Simulation summary

According to r²SCAN, Na2AgCl3 (100) (I4/mmm) (7.8 Å thick film) has a surface formation energy of 0.37 J m-2.
According to r²SCAN+SOC, the (101) surface of Ti3Zn2Ga (P4/mmm) (8.1 Å film) has a surface formation energy of 2.12 J m-2.
According to PBEsol, the (100) surface of Nb4Pt (C2/m) (13.2 Å film) has a surface formation energy of 3.31 J m-2.
At the vdW-DF-cx level, the (110) surface of InGa2Sb3 (Cmc21) (13.0 Å film) (remark: doubtful: it includes the strain energy of another functional's geometry) shows a surface formation energy of 0.51 J m-2.
According to rMS-RPBEl, Ti6C2O (001) (P42/mnm) (4.6 Å thick film) (remark: doubtful: it includes the strain energy of another functional's geometry) has a surface formation energy of 3.05 J m-2.
At the PET-OMat-S (machine-learned potential) level, NiAuSn6 (10-10) (R-3) (5.5 Å thick film) shows a surface formation energy of 0.37 J m-2.
According to SevenNet-l3i5 (machine-learned potential), MnCu3Al4 (110) (P4/mmm) (10.3 Å thick film) has a surface formation energy of 1.31 J m-2.
At the vdW-DF2 level, Pt5NiGeSi2 (100) (I-4m2) (7.8 Å thick film) (remark: doubtful: it includes the strain energy of another functional's geometry) shows a surface formation energy of 0.92 J m-2.
At the PBEsol level, ordered In0.8Ga0.2Te0.6Se0.4 (010) (R3m) (8.4 Å thick film) shows a surface formation energy of 0.30 J m-2.
According to HSE06, the (11-20) surface of Ge2HfTiO6 (R3m) (5.6 Å film) has a surface formation energy of 0.33 J m-2.
According to r²SCAN+rVV10, the (10-11) surface of W6Ni7 (R-3m) (8.0 Å film) has a surface formation energy of 3.60 J m-2.
At the MS-B86bl level, Li2CaAg2P2 (10-11) (R-3m) (7.3 Å thick film) (remark: doubtful: it includes the strain energy of another functional's geometry) shows a surface formation energy of 0.83 J m-2.
According to r²SCAN+D3(BJ)-ATM, NbRu5Al4 (101) (P4/mmm) (8.9 Å thick film) has a surface formation energy of 2.97 J m-2.
According to HISS, CdZn2S3 (11-20) (R3m) (3.9 Å thick film) (remark: doubtful: it includes the strain energy of another functional's geometry) has a surface formation energy of 0.34 J m-2.
According to PBEsol, Ag2SiS3 (100) (Cmc21) (11.4 Å thick film) has a surface formation energy of 0.15 J m-2.
At the WC level, Cu3Si (111) (Pm-3m) (10.4 Å thick film) (remark: doubtful: it includes the strain energy of another functional's geometry) shows a surface formation energy of 1.56 J m-2.
At the LDA level, Hf2N2Se (100) (Immm) (7.1 Å thick film) (remark: doubtful: it includes the strain energy of another functional's geometry) shows a surface formation energy of 1.69 J m-2.
According to r²SCAN, ZnO (100) (I4/m) (8.2 Å thick film) has a surface formation energy of 0.75 J m-2.
According to SOGGA, Ru3RhAl4 (110) (P4/mmm) (8.4 Å thick film) (remark: doubtful: it includes the strain energy of another functional's geometry) has a surface formation energy of 2.67 J m-2.
According to SCAN+rVV10, CaRhGeSi2 (100) (I4mm) (4.2 Å thick film) (remark: doubtful: it includes the strain energy of another functional's geometry) has a surface formation energy of 1.31 J m-2.
At the PBEsol level, HfTiTaPd (110) (P4mm) (6.8 Å thick film) shows a surface formation energy of 2.25 J m-2.
At the HSE06 level, Hf2Rh2Au (100) (P4/mbm) (11.0 Å thick film) (remark: doubtful: it includes the strain energy of another functional's geometry) shows a surface formation energy of 1.81 J m-2.
According to HSE06, Ni2AgAl3 (110) (P4/mmm) (4.1 Å thick film) (remark: doubtful: it includes the strain energy of another functional's geometry) has a surface formation energy of 1.43 J m-2.
According to MS0, ZrAsS (100) (Immm) (5.4 Å thick film) (remark: doubtful: it includes the strain energy of another functional's geometry) has a surface formation energy of 1.10 J m-2.